DFT results

compound, case, method, remark, "ΔE, separated reactants → separated products [eV]"
aminated m-HfO2(001) with 3.8 bridging NH2/nm² and 3.8 bridging OH/nm², "reaction O-H* + MoOCl4 → O-MoOCl3* + HCl, slab cell with a surface area of 1.06 nm²", optB88-vdW//r²SCAN+rVV10, not checked against measurements; the slab has a lower form, -0.31